| formula | system | functional | calculated band gap [eV] | experiment |
|---|---|---|---|---|
| trirutile O$_6$Ta$_2$Zn | ε$_{biax}$ = +0.5% in the (100) plane | PBEsol | 2.8 | unstrained O6Ta2Zn (Pbcn): band gap 4.36 eV |